- amorphous InGaZnO4 (quenching rate = 270 K/ps) with one O atom replaced by Cl, charge +1, as a chloride ion, with Cl bonded to Ga at 2.26 Å, Zn at 2.41 Å, Zn at 2.73 Å: r²SCAN (remark: a learned potential made the glass) highest harmonic wavenumber of the defect's atoms, with the host held 286 cm-1, Bader charge of that Cl -0.64 e